GeSiO4 [C2]
functional: PBEsol
remark: doubtful
hole effective mass m_h* harmonically averaged over directions: 3.190 mₑ

Na2 O2 Pt1 [Immm], +2.4% biaxial strain in the (001) plane
functional: PBE
remark: doubtful
hole effective mass m_h* harmonically averaged over directions: 2.359 mₑ

low quartz (SiO2), -1% biaxial strain in the (0001) plane
functional: r2SCAN+rVV10
remark: doubtful
hole effective mass m_h* harmonically averaged over directions: 3.382 mₑ

hexagonal La2O2S [P-3m1], -1.2% biaxial strain in the (10-10) plane
functional: PBE
hole effective mass m_h* harmonically averaged over directions: 1.600 mₑ
strain energy per atom: 3.084 meV atom⁻¹
half-trace of the in-plane stress tensor (compression negative): -2.069 GPa

Al2 Ga4 P5 Sb1 [Cm], +1.6% biaxial strain in the (010) plane
functional: PBEsol
hole effective mass m_h* harmonically averaged over directions: 0.187 mₑ
strain energy per atom: 5.378 meV atom⁻¹
half-trace of the in-plane stress tensor (compression negative): 2.570 GPa

Cd1 Mg2 O4 Zn1 [Pm]
functional: WC
hole effective mass m_h* harmonically averaged over directions: 0.817 mₑ

WMo3Se8 [P-6m2]
functional: r2SCAN+rVV10
hole effective mass m_h* harmonically averaged over directions: 0.974 mₑ

In1 N3 Sc2 [P-3m1], at 3 GPa
functional: revPBE
hole effective mass m_h* harmonically averaged over directions: 0.423 mₑ